When an O atom (bonded to C, and to Al and Ru of the surface) of intact adsorbed hexafluoroacetylacetone (enol) on RuAl(110) (clean surface) (areal coverage of 1.00 per square nanometer) is calculated with PBEsol ΔSCF on r2SCAN+rVV10 geometries (remark: not checked against measurements), the core-level O 1s binding-energy shift (relative to O bonded to C in gaseous Hhfac, after adding the adsorbate-free surface's work function) is -2.46 eV.
We ran PBEsol ΔSCF on HSE06 geometries on an O atom (bonded to 1 H at 0.97 Å and 2 Al at 1.87 to 1.88 Å; bonded to the added H; 2.7 Å into the amorphous Al2O3 from the interface) at an O vacancy with added 2 H (charge +4; 1.6 Å into the amorphous Al2O3 from the interface) in a stack of amorphous Al2O3 on amorphous InGaZn4O7 (remark: atoms' shifts narrowly missed their lab check; one small model of the interface; includes a wider rearrangement of the stack; atoms move off their sites; the passivant doesn't stay bonded at the defect; includes this model's interface dipole) and found that its O 1s core-electron binding energy shift (ΔCEBE), zeroed at the interior average of the amorphous InGaZn₄O₇ film without the defect is 2.78 eV, its O 1s ΔBE (initial-state part, ref. mean BE inside a-InGaZn₄O₇ without the defect) is 1.04 eV and its final-state term in ΔE_B(O 1s), taking the interior mean of the defect-free amorphous InGaZn₄O₇ as zero is 1.74 eV.
When an O atom (neighbours Ga at 1.96 Å (which has 4 O), Zn at 2.01 Å (4 O), Zn at 2.09 Å (4 O), In at 2.14 Å (5 O)) in amorphous multicomponent oxide with In, Ga and Zn cations in a mole ratio of 2:2:1 (pristine structure from quench run 5) is calculated with LAK ΔSCF on r2SCAN geometries (remark: not checked against measurements; a learned potential made the glass), the O 1s binding energy relative to the average for oxygen in the defect-free film is 0.76 eV.
When the complex formed by a W atom occupying a Hf lattice site and a Zr vacancy defect in ordered Hf₀.₅Zr₀.₅O₂ (Pc) (polar orthorhombic phase, Hf and Zr in alternate (001) planes, charge -2, atom: O with 1 W at 1.83 Å, 1 Hf at 2.34 Å and 1 Zr at 2.39 Å, 1.8 Å from the defect) is calculated with HSE06 ΔSCF on r2SCAN geometries (remark: such values missed their lab check), the O 1s BE shift referenced to the same crystallographic site in the pristine host is 0.82 eV and the O 1s XPS chemical shift vs. the mean of all oxygen sites in the defect-free crystal is 0.58 eV.
We ran HSE06 ΔSCF on r2SCAN geometries on an O atom (neighbours Ga at 1.84 Å (which has 4 O), In at 2.10 Å (4 O), In at 2.15 Å (6 O); 2.65 Å from the defect) at an O vacancy (charge 0; the missing O was bonded to 1 In, 1 Ga and 2 Zn; nearest metals Zn at 2.1 Å, Ga at 2.2 Å, In at 2.3 Å, Zn at 2.4 Å and Zn at 3.0 Å) in reduced-density amorphous InGaZnO₄ (ρ = 4.75 g cm⁻³) (remark: not checked against measurements; a learned potential made the glass) and found that its O 1s binding energy relative to the average for oxygen in the defect-free film is 0.10 eV.
When an O atom (in AlCl3HHfO2; bonded to H and Al; accepting an H bond from O) of the adsorbed product of the step Al-O-H* + HfCl4 → Al-O-HfCl3* + HCl (earlier: AlMe3 monomer binds at O-H and loses Me as CH4, then H2O replaces the grafted group's Me with OH, releasing CH4 (twice)) on OH-terminated α-cristobalite SiO₂(101) bearing 4.9 single Si–OH groups per square nanometer (areal coverage of 0.61 per square nanometer) is calculated with r2SCAN ΔSCF on r2SCAN+rVV10 geometries (remark: not checked against measurements; the product may have lower forms), the shift in O 1s core ionisation energy relative to oxygen attached to 2 H in H₂O gas is -2.08 eV, the O 1s CLS in the initial-state approximation, relative to O bonded to 2 H in an isolated H₂O molecule is -0.15 eV and the final-state effect on the O 1s core-electron binding energy shift from O bonded to 2 H in gaseous H₂O is -1.93 eV.
When an O atom (bonded to 3 Hf at 1.95 to 2.19 Å; 2.3 Å from the defect's centre; 3.9 Å into the amorphous HfO2 from the electrode's outer plane) at interstitial O (1.7 Å into the amorphous HfO2 from the electrode's outer plane) in a stack of non-crystalline HfO₂ confined between the (001) faces of two TiN electrodes is calculated with r2SCAN ΔSCF (remark: atoms' shifts narrowly missed their lab check; one small model of the interface; the stack has a lower, rebuilt form; includes a wider rearrangement of the stack; atoms move off their sites; the shift's zero is unsure by a few tenths of an eV), the O 1s core-level shift relative to the mean binding energy 3 to 5.5 Å from the metal in defect-free amorphous HfO₂ is -0.68 eV.
When W on Ti's site in rutile TiO2 (P42/mnm) (charge +2, atom: O with 1 W at 1.91 Å and 2 Ti at 2.05 to 2.06 Å, 1.9 Å from the defect) is calculated with PBEsol ΔSCF on r2SCAN geometries (remark: such values missed their lab check), the ΔE_B(O 1s) relative to the perfect crystal is 0.43 eV.
We ran r2SCAN ΔSCF on r2SCAN+rVV10 geometries on an O atom (in Cl2MoO; bonded to Mo, and to Ru of the surface) of the adsorbed product of the step MoO2Cl2 → MoOCl2* + O* on bare Ru(0001) (coverage 0.99 per nm²) (remark: not checked against measurements; the product may have lower forms) and found that its chemical shift of the oxygen 1s binding energy relative to oxygen bonded to molybdenum in MoO₂Cl₂ vapour, corrected by adding the work function of the adsorbate-free surface is -3.18 eV, its initial-state contribution to the oxygen 1s chemical shift from oxygen bonded to molybdenum in MoO₂Cl₂ vapour, corrected by adding the adsorbate-free substrate's work function is -0.07 eV and its O 1s BE shift due to final-state effects, referenced to O bound to Mo in MoO₂Cl₂ vapor (WF of the adsorbate-free surface added to the BE) is -3.11 eV.
We ran PBEsol ΔSCF on HSE06 geometries on an O atom (bonded to 2 Si at 1.61 Å with an angle of 144°; 4.6 Å from the defect's centre; 4.7 Å into the amorphous SiO2 from the interface) at an O vacancy (charge 0; 4.0 Å into the amorphous SiO2 from the interface) in a stack of SiO₂ on a 4H-SiC(112̄0) substrate (remark: atoms' shifts narrowly missed their lab check; one small model of the interface) and found that its O 1s core-electron binding energy shift (ΔCEBE), zeroed at the interior average of the amorphous SiO₂ film without the defect is -0.11 eV, its O 1s ΔBE (initial-state part, ref. mean BE inside a-SiO₂ without the defect) is -0.05 eV and its final-state term in ΔE_B(O 1s), taking the interior mean of the defect-free amorphous SiO₂ as zero is -0.06 eV.
We ran r2SCAN ΔSCF on an O atom (neighbours Zn at 1.88 Å (which has 4 O), Zn at 1.91 Å (4 O), In at 2.14 Å (6 O)) in amorphous multicomponent oxide with In, Ga and Zn cations in a mole ratio of 3:1:2 (pristine structure from quench run 2) (remark: not checked against measurements; a learned potential made the glass) and found that its O 1s binding energy relative to the average for oxygen in the defect-free film is -0.21 eV.
When an O atom (bonded to 2 Al at 1.73 to 1.83 Å with an angle of 131°; 4.6 Å from the defect's centre; 2.7 Å into the amorphous Al2O3 from the interface) at an As vacancy (charge +3; 1.9 Å into the In0.5Ga0.5As from the interface) in a stack of Al₂O₃ film on a cation-terminated (001) In₀.₅Ga₀.₅As substrate is calculated with r2SCAN ΔSCF on HSE06 geometries (remark: atoms' shifts narrowly missed their lab check; one small model of the interface; the alloy is an ordered stand-in; includes a wider rearrangement of the stack; a bond of the stack has broken; not converged with the cell's size), the O 1s core-electron binding energy shift (ΔCEBE), zeroed at the interior average of the amorphous Al₂O₃ film without the defect is -0.76 eV.
When an O atom (neighbours Ga at 1.82 Å (which has 4 O), Ga at 1.93 Å (6 O), Ga at 1.98 Å (4 O); 2.76 Å from the defect) at interstitial H (charge -1; as H on metal; nearest metals Ga at 1.7 Å, In at 2.0 Å, Ga at 3.1 Å, Ga at 3.2 Å and Ga at 3.2 Å) in amorphous indium-gallium oxide (1:5 In:Ga) is calculated with LAK ΔSCF on r2SCAN geometries (remark: not checked against measurements; a learned potential made the glass; usually not the lowest form at this charge; includes a lasting rearrangement of the glass; without the cell's charged background, about 0.2 eV higher per unit of positive charge), the O 1s binding energy relative to the average for oxygen in the defect-free film is -0.80 eV.
When an O atom (bonded to C, and to Ta of the surface; O-C 1.28 Å, O-surface Ta 2.10 Å; one of 2 alike) of intact adsorbed Mo(CO)6 on clean cubic TaN(100) in a distorted geometry (areal coverage of 0.65 per square nanometer) is calculated with RPBE ΔSCF on r2SCAN+rVV10 geometries (remark: not checked against measurements; the thin slab distorts; the surface is metastable, as it has a lower form; the slab is probably too thin, so it may be 0.4 eV off), the shift in oxygen 1s binding energy, referred to the vacuum level by adding the adsorbate-free surface's work function, from that of oxygen bonded to carbon in molybdenum hexacarbonyl vapor is -4.79 eV.
We ran r2SCAN ΔSCF on HSE06 geometries on an O atom (bonded to 2 Ga at 1.90 Å and 1 Hf at 2.08 Å; at the interface) in a stack of HfO2 on Ga-terminated GaAs(001) (remark: atoms' shifts narrowly missed their lab check; one small model of the interface) and found that its ΔBE(O 1s) vs. the amorphous HfO₂ interior mean is 0.34 eV.
When W on Ga's site in β-Ga2O3 (C2/m) (charge +3, on the Ga site with 6 O at 1.94 to 2.07 Å, atom: O with 1 W at 1.86 Å and 2 Ga at 1.94 to 2.19 Å, 1.9 Å from the defect) is calculated with r2SCAN ΔSCF (remark: such values missed their lab check), the O 1s BE shift referenced to the same crystallographic site in the pristine host is 2.21 eV, the O 1s XPS chemical shift vs. the mean of all oxygen sites in the defect-free crystal is 1.99 eV, the O 1s BE shift due to initial-state effects, relative to the same lattice site in the pristine bulk is 2.72 eV and the final-state contribution to the O 1s core-level shift relative to the same site in the perfect crystal is -0.51 eV.